Relaxed structures from a DFT study of interstitial Li at the As core of the 30° Shockley partial in BAs (F-43m)

They can include metastable forms and reference structures, such as a clean host or a free molecule. Learned potentials proposed many of the starting structures, and made any amorphous part.

The defect in the dipole's cell (As288B288Li, charge +1), relaxed in r2SCAN:
577
Lattice="18.0959 -16.6167 0.8433 17.1672 16.6167 -0.6945 0 0 13.5337" pbc="T T T"
As 10.553 7.952 -0.267
B 12.529 8.636 -0.168
B 24.255 8.633 -0.215
B 14.58 3.106 -0.057
As 14.527 5.178 -0.114
As 20.397 5.175 -0.094
B 16.483 5.865 -0.092
B 22.336 5.872 -0.139
As 16.462 7.937 -0.105
As 22.315 7.932 -0.149
B 18.418 8.624 -0.101
As 12.544 10.72 -0.147
As 18.419 10.695 -0.078
B 14.521 11.399 -0.085
B 20.369 11.383 -0.1
As 18.51 2.412 -0.02
B 20.444 3.108 -0.047
As 14.569 13.474 -0.017
As 20.397 13.454 -0.041
B 16.544 14.169 0.007
As 16.666 -0.352 0.088
B 12.802 0.335 0.077
B 18.595 0.341 0.067
B 22.657 -2.408 0.223
As 10.909 -0.383 0.151
B 10.942 -2.468 0.255
As 24.711 -5.853 0.379
B 9.049 -5.3 0.396
As 9.056 -3.28 0.392
As 26.688 -3.018 0.421
As 7.088 -5.941 0.487
B 26.683 -5.13 0.471
B 5.17 -2.471 0.606
As 5.223 -0.368 0.741
B 28.708 -2.375 0.774
B 3.34 0.355 0.828
As 34.772 -0.354 0.971
B 32.856 0.354 1.018
As 3.544 2.438 1.008
B 5.55 3.115 1.083
As 28.854 -0.296 1.155
As 5.594 5.194 1.157
B 29.115 3.182 1.295
As 29.141 5.229 1.321
B 7.58 5.857 1.32
B 25.252 5.902 1.44
As 25.241 7.947 1.441
B 9.567 8.662 1.39
As 9.649 2.369 1.498
As 27.181 2.519 1.486
As 11.565 5.173 1.495
As 23.32 5.188 1.539
As 13.516 7.945 1.54
As 21.435 2.418 1.645
B 11.61 3.094 1.564
B 23.36 3.123 1.582
As 17.469 5.173 1.61
B 13.53 5.867 1.558
B 19.416 5.862 1.598
As 19.392 7.929 1.586
B 15.482 8.63 1.583
B 21.339 8.617 1.554
As 15.491 10.705 1.608
As 21.329 10.679 1.569
B 17.454 11.394 1.624
As 8.093 -0.554 1.741
B 21.533 0.347 1.728
As 15.577 2.413 1.661
B 17.521 3.104 1.659
As 17.493 13.468 1.687
B 19.45 14.165 1.675
B 17.749 -13.473 1.845
As 13.752 -0.359 1.802
As 19.602 -0.35 1.761
As 25.398 -0.296 1.752
B 9.906 0.317 1.808
B 15.681 0.343 1.77
As 15.791 -14.173 1.854
As 17.797 -11.401 1.907
B 19.76 -10.711 1.924
As 19.78 -8.636 1.949
B 15.868 -7.944 1.945
As 15.856 -5.877 1.932
B 17.801 -5.184 1.922
As 11.923 -3.142 1.944
As 17.755 -3.114 1.873
B 13.846 -2.43 1.885
B 19.699 -2.421 1.87
B 13.915 -10.7 1.958
As 13.923 -8.638 1.975
B 21.744 -7.949 1.992
As 21.739 -5.87 1.974
B 11.954 -5.209 1.988
B 23.701 -5.172 2.036
As 23.668 -3.093 1.965
B 25.621 -2.358 2.022
As 25.695 -8.659 2.139
B 10.024 -7.99 2.075
As 10.029 -5.942 2.064
B 8.062 -2.562 2.063
As 27.678 -5.854 2.208
B 6.101 -5.251 2.188
As 6.125 -3.2 2.247
B 27.168 0.568 2.173
B 29.664 -5.193 2.376
B 6.345 0.322 2.409
As 29.705 -3.113 2.45
B 31.709 -2.44 2.526
As 2.38 -0.358 2.502
B 0.463 0.352 2.551
As 31.904 -0.355 2.695
B 30.027 0.348 2.776
As 6.554 2.391 2.768
As 30.081 2.451 2.927
B 28.17 5.915 3.034
B 8.578 3.031 3.093
B 26.208 3.282 3.138
As 8.578 5.141 3.057
As 26.208 5.285 3.13
As 10.553 7.953 3.117
B 10.555 5.855 3.151
B 22.34 5.864 3.244
As 22.312 7.923 3.233
B 12.528 8.638 3.217
B 24.262 8.595 3.165
As 12.542 10.724 3.24
As 12.622 2.406 3.305
As 24.326 2.455 3.278
B 14.576 3.104 3.328
B 20.451 3.104 3.335
As 14.525 5.177 3.27
As 20.4 5.171 3.289
B 16.482 5.864 3.292
As 16.462 7.937 3.278
B 18.419 8.624 3.282
As 18.421 10.696 3.304
B 14.519 11.4 3.303
B 20.375 11.387 3.281
As 20.406 13.46 3.337
B 18.616 0.342 3.445
B 24.362 0.365 3.391
As 18.515 2.412 3.362
As 14.562 13.476 3.374
B 16.537 14.169 3.397
As 18.7 -14.174 3.525
B 20.676 -13.475 3.55
As 16.684 -0.351 3.467
As 22.477 -0.338 3.459
B 12.747 0.337 3.481
B 14.848 -13.465 3.574
As 14.881 -11.397 3.628
As 20.732 -11.402 3.617
B 16.83 -10.706 3.609
As 16.844 -8.636 3.632
B 18.797 -7.946 3.637
As 18.786 -5.874 3.624
B 14.877 -5.188 3.624
B 20.74 -5.185 3.645
As 14.833 -3.12 3.579
As 20.696 -3.113 3.588
B 10.947 -2.45 3.64
B 16.767 -2.422 3.553
B 22.642 -2.408 3.611
As 10.815 -0.384 3.554
B 22.709 -10.721 3.679
As 11.01 -8.66 3.74
As 22.733 -8.638 3.7
B 12.948 -7.953 3.68
As 12.943 -5.891 3.665
B 24.707 -7.951 3.796
As 7.059 -5.978 3.829
As 24.713 -5.854 3.762
B 9.046 -5.258 3.752
As 9.033 -3.142 3.755
As 26.702 -3.032 3.798
B 26.689 -5.137 3.852
B 5.193 -2.468 3.976
B 27.229 0.563 3.998
B 28.736 -2.392 4.136
As 5.337 -0.382 4.096
B 3.409 0.347 4.182
As 34.748 -0.354 4.381
As 28.987 -0.32 4.416
B 32.826 0.352 4.432
As 3.556 2.433 4.382
B 5.555 3.109 4.454
As 5.598 5.191 4.535
B 29.134 3.19 4.646
As 27.214 2.511 4.717
As 29.147 5.234 4.696
B 7.582 5.855 4.701
B 9.566 8.663 4.775
As 9.624 2.362 4.889
B 11.598 3.086 4.95
As 11.559 5.168 4.88
As 23.317 5.19 4.933
B 13.528 5.863 4.942
B 25.25 5.907 4.855
As 13.515 7.942 4.923
As 25.239 7.953 4.852
B 21.338 8.61 4.939
As 25.525 -0.281 5.012
As 15.58 2.414 5.042
As 21.43 2.419 5.038
B 17.523 3.104 5.041
B 23.354 3.125 4.974
As 17.47 5.173 4.992
B 19.417 5.86 4.981
As 19.39 7.927 4.97
B 15.482 8.627 4.966
As 15.493 10.702 4.99
As 21.311 10.671 4.961
B 17.457 11.392 5.008
B 15.692 0.343 5.14
B 21.514 0.347 5.137
As 17.499 13.466 5.067
B 19.459 14.164 5.057
As 15.784 -14.173 5.246
B 17.744 -13.472 5.235
As 13.77 -0.357 5.168
As 19.591 -0.35 5.164
B 9.804 0.308 5.247
As 17.795 -11.4 5.292
B 13.919 -10.697 5.337
B 19.758 -10.709 5.309
As 19.78 -8.634 5.333
B 15.869 -7.943 5.329
As 15.855 -5.877 5.318
B 17.8 -5.184 5.307
As 11.926 -3.141 5.326
As 17.754 -3.114 5.259
As 23.681 -3.081 5.343
B 13.85 -2.429 5.264
B 19.696 -2.421 5.257
As 13.925 -8.636 5.359
B 21.745 -7.946 5.376
As 10.067 -5.966 5.445
As 21.742 -5.866 5.357
B 11.973 -5.206 5.366
B 23.708 -5.166 5.417
B 25.646 -2.346 5.385
As 25.695 -8.66 5.522
B 10.028 -8.006 5.45
Li 8.059 -4.608 5.501
As 27.674 -5.852 5.594
B 6.069 -5.272 5.603
B 8.042 -2.513 5.558
As 6.073 -3.178 5.656
B 29.657 -5.187 5.766
As 29.693 -3.102 5.846
B 31.69 -2.433 5.918
As 8.034 -0.527 5.923
As 2.412 -0.358 5.863
B 6.224 0.341 5.854
B 0.495 0.352 5.916
As 31.806 -0.342 6.11
B 29.856 0.382 6.198
As 6.526 2.405 6.163
As 30.032 2.463 6.318
As 8.573 5.143 6.444
B 28.175 5.902 6.418
B 8.567 3.036 6.482
B 26.269 3.112 6.51
As 26.243 5.194 6.509
B 10.553 5.854 6.535
As 10.553 7.952 6.5
B 22.335 5.869 6.629
As 22.312 7.929 6.621
B 12.529 8.636 6.598
B 24.256 8.618 6.556
As 12.545 10.72 6.619
B 24.513 0.378 6.739
As 12.633 2.408 6.685
As 18.51 2.412 6.747
As 24.348 2.437 6.653
B 14.582 3.108 6.71
B 20.444 3.107 6.72
As 14.528 5.179 6.653
As 20.396 5.174 6.674
B 16.484 5.865 6.675
As 16.463 7.937 6.663
B 18.418 8.623 6.668
As 18.418 10.694 6.692
B 14.522 11.399 6.682
B 20.369 11.384 6.677
As 14.569 13.474 6.75
As 20.39 13.456 6.731
As 22.559 -0.339 6.819
B 12.806 0.339 6.845
B 18.595 0.341 6.834
B 16.544 14.169 6.775
As 18.711 -14.174 6.904
B 20.684 -13.476 6.928
B 16.762 -2.422 6.937
As 10.913 -0.375 6.922
As 16.666 -0.351 6.855
B 14.825 -13.471 6.962
As 14.873 -11.4 7.014
As 20.735 -11.403 6.997
B 16.826 -10.708 6.994
As 16.843 -8.637 7.016
B 18.798 -7.945 7.02
As 18.789 -5.873 7.007
B 14.873 -5.188 7.011
B 20.744 -5.182 7.028
As 14.828 -3.12 6.965
As 20.703 -3.108 6.969
B 10.964 -2.457 7.027
B 22.657 -2.408 6.99
B 22.711 -10.724 7.06
As 11.004 -8.66 7.132
As 22.734 -8.639 7.082
B 12.945 -7.956 7.064
As 12.937 -5.892 7.059
As 24.711 -5.853 7.146
B 24.707 -7.951 7.179
B 9.074 -5.306 7.202
B 26.683 -5.13 7.238
As 9.08 -3.244 7.21
As 26.688 -3.018 7.188
As 7.068 -5.962 7.3
B 5.16 -2.462 7.394
B 28.708 -2.375 7.541
As 5.221 -0.362 7.515
B 3.338 0.357 7.597
As 34.772 -0.354 7.739
B 32.856 0.353 7.785
As 3.543 2.44 7.775
As 28.854 -0.296 7.922
B 5.548 3.116 7.851
As 5.594 5.194 7.924
B 29.115 3.182 8.062
As 29.141 5.229 8.091
B 7.58 5.857 8.087
B 25.252 5.905 8.21
As 25.241 7.951 8.222
B 9.567 8.662 8.157
As 9.65 2.371 8.267
As 27.181 2.519 8.253
B 11.611 3.095 8.332
B 23.36 3.124 8.349
As 11.565 5.173 8.262
As 23.321 5.19 8.308
B 13.53 5.867 8.325
As 13.516 7.946 8.307
B 21.34 8.618 8.326
As 21.331 10.681 8.347
As 15.577 2.414 8.428
As 21.435 2.419 8.412
B 17.522 3.104 8.426
As 17.47 5.174 8.377
B 19.417 5.863 8.366
As 19.393 7.93 8.355
B 15.482 8.63 8.35
As 15.491 10.705 8.375
B 17.454 11.394 8.394
B 19.45 14.165 8.449
As 8.092 -0.548 8.531
As 19.602 -0.349 8.528
As 25.398 -0.296 8.519
B 15.682 0.343 8.537
B 21.534 0.348 8.495
As 17.493 13.468 8.456
As 15.791 -14.173 8.621
B 17.749 -13.473 8.612
As 17.756 -3.113 8.64
B 19.699 -2.42 8.637
As 13.753 -0.358 8.572
B 9.908 0.32 8.58
As 17.798 -11.401 8.673
B 13.915 -10.7 8.725
B 19.76 -10.711 8.691
As 13.923 -8.638 8.744
As 19.78 -8.636 8.716
B 15.868 -7.944 8.712
As 15.856 -5.877 8.702
As 21.739 -5.87 8.741
B 17.801 -5.184 8.689
As 11.926 -3.141 8.724
As 23.668 -3.093 8.732
B 13.848 -2.429 8.655
B 10.024 -7.988 8.846
B 21.744 -7.949 8.759
B 11.955 -5.208 8.759
B 23.701 -5.172 8.802
B 25.621 -2.358 8.788
As 25.695 -8.659 8.906
As 10.03 -5.939 8.872
B 8.061 -2.554 8.867
B 27.168 0.568 8.94
As 27.678 -5.854 8.974
B 6.105 -5.248 8.998
As 6.124 -3.197 9.025
B 29.664 -5.193 9.143
As 29.705 -3.113 9.217
B 6.342 0.326 9.185
B 31.709 -2.44 9.293
As 2.379 -0.358 9.271
B 0.462 0.352 9.318
As 31.904 -0.355 9.462
B 30.027 0.348 9.542
As 6.553 2.393 9.537
As 30.081 2.451 9.695
As 8.578 5.142 9.825
B 28.169 5.918 9.803
B 8.577 3.032 9.862
B 26.208 3.283 9.905
As 26.208 5.286 9.899
B 10.555 5.855 9.918
As 10.553 7.953 9.885
B 24.263 8.624 9.939
As 24.326 2.455 10.045
As 14.525 5.177 10.037
B 22.343 5.871 10.011
As 16.463 7.937 10.045
As 22.319 7.932 10.003
B 12.528 8.638 9.984
As 12.542 10.724 10.006
As 12.622 2.404 10.073
As 18.516 2.413 10.129
B 14.575 3.104 10.096
B 20.452 3.106 10.102
As 20.402 5.174 10.057
B 16.482 5.865 10.059
B 18.418 8.625 10.05
As 18.422 10.697 10.073
B 14.518 11.4 10.07
B 20.376 11.387 10.056
As 14.562 13.476 10.141
As 20.411 13.459 10.108
As 16.684 -0.35 10.234
As 22.477 -0.338 10.226
B 12.745 0.335 10.249
B 18.617 0.343 10.212
B 24.362 0.366 10.158
B 16.536 14.169 10.165
As 18.7 -14.174 10.293
B 14.848 -13.465 10.341
B 20.675 -13.475 10.318
As 14.834 -3.12 10.348
B 16.768 -2.422 10.32
As 10.813 -0.39 10.326
As 14.881 -11.397 10.396
As 20.732 -11.402 10.384
B 16.831 -10.706 10.376
B 22.708 -10.721 10.446
As 16.844 -8.636 10.4
B 12.947 -7.952 10.447
B 18.797 -7.946 10.404
As 12.938 -5.89 10.44
As 18.787 -5.874 10.391
B 14.874 -5.188 10.393
B 20.74 -5.185 10.412
As 20.696 -3.113 10.355
B 10.929 -2.455 10.413
B 22.643 -2.408 10.377
As 11.008 -8.655 10.513
As 22.733 -8.638 10.467
As 24.713 -5.854 10.529
B 24.707 -7.951 10.563
B 9.025 -5.236 10.563
B 26.689 -5.137 10.618
As 9.018 -3.168 10.566
As 26.702 -3.032 10.565
As 7.087 -5.936 10.654
B 5.199 -2.473 10.761
B 27.229 0.563 10.764
B 28.736 -2.392 10.903
As 5.336 -0.386 10.871
B 3.41 0.346 10.951
As 34.747 -0.354 11.148
As 28.987 -0.32 11.182
B 32.826 0.352 11.199
As 3.557 2.432 11.15
B 5.555 3.109 11.224
As 5.598 5.191 11.303
B 29.134 3.191 11.412
As 27.214 2.511 11.483
As 29.147 5.235 11.463
B 7.582 5.856 11.468
B 9.566 8.663 11.542
As 11.559 5.167 11.647
B 25.249 5.911 11.622
As 25.239 7.957 11.619
As 9.623 2.359 11.656
B 11.597 3.084 11.716
B 23.354 3.127 11.74
As 23.318 5.192 11.699
B 13.527 5.863 11.709
B 19.417 5.863 11.747
As 13.515 7.942 11.69
As 19.393 7.929 11.736
B 15.482 8.627 11.733
B 21.339 8.617 11.706
As 21.333 10.678 11.727
As 25.525 -0.281 11.779
As 15.58 2.413 11.808
As 21.431 2.419 11.805
B 17.523 3.104 11.807
As 17.47 5.174 11.759
As 15.493 10.702 11.757
B 17.456 11.392 11.774
As 17.499 13.466 11.834
B 19.459 14.164 11.824
As 13.769 -0.359 11.934
As 19.591 -0.35 11.931
B 15.692 0.343 11.907
B 21.514 0.348 11.904
As 15.784 -14.173 12.013
B 17.744 -13.472 12.002
As 17.754 -3.114 12.026
B 13.846 -2.43 12.031
B 19.697 -2.421 12.024
B 9.798 0.304 12.014
As 17.795 -11.4 12.059
B 13.918 -10.696 12.104
B 19.758 -10.709 12.076
As 13.924 -8.636 12.126
As 19.78 -8.634 12.1
B 15.868 -7.943 12.096
B 21.745 -7.945 12.143
As 15.855 -5.877 12.085
As 21.742 -5.866 12.124
B 11.95 -5.21 12.135
B 17.799 -5.184 12.074
As 11.922 -3.143 12.093
As 23.681 -3.081 12.11
B 10.023 -7.984 12.217
As 10.021 -5.936 12.216
B 23.708 -5.166 12.183
B 25.646 -2.346 12.152
As 25.695 -8.66 12.289
B 8.04 -2.559 12.316
As 27.674 -5.852 12.361
B 6.107 -5.258 12.366
As 6.113 -3.209 12.418
B 29.657 -5.187 12.533
As 29.692 -3.102 12.613
As 2.411 -0.359 12.631
B 6.231 0.338 12.62
B 31.689 -2.433 12.685
As 8.034 -0.554 12.676
B 0.494 0.352 12.682
As 31.805 -0.342 12.877
As 6.528 2.401 12.93
B 29.856 0.382 12.965
As 30.032 2.463 13.084
B 8.567 3.036 13.248
As 8.573 5.143 13.21
B 28.175 5.905 13.183
B 26.27 3.112 13.276
As 26.243 5.194 13.273
B 10.553 5.854 13.302
As 24.348 2.437 13.42
B 24.513 0.378 13.506
As 12.631 2.405 13.451
As 22.559 -0.339 13.586
As 18.711 -14.174 13.671
B 14.825 -13.471 13.729
B 20.684 -13.477 13.695
As 14.827 -3.12 13.73
As 20.703 -3.108 13.736
B 16.761 -2.422 13.704
As 14.873 -11.4 13.78
As 20.736 -11.403 13.764
B 16.826 -10.708 13.761
B 22.711 -10.724 13.828
As 16.843 -8.637 13.783
As 22.734 -8.639 13.849
B 12.943 -7.955 13.83
B 18.798 -7.945 13.787
As 12.931 -5.891 13.819
As 18.789 -5.873 13.774
B 14.869 -5.189 13.776
B 20.744 -5.182 13.795
As 11.002 -8.656 13.892
B 24.707 -7.951 13.946
